[r²SCAN+rVV10] SrY6Te8 (strontium yttrium telluride) [Fm-3m, #225]: Sr 4d partial density of states at the Fermi level per eV per Sr atom = 0.24, Y 4d partial density of states at the Fermi level per eV per Y atom = 0.65, Te 5s partial density of states at the Fermi level per eV per Te atom = 0.004, Te 5p partial density of states at the Fermi level per eV per Te atom = 0.061
[DFT-r2SCAN] Sr2SnF8 [Cm]: r²SCAN bandgap excluding SOC = 5.31 eV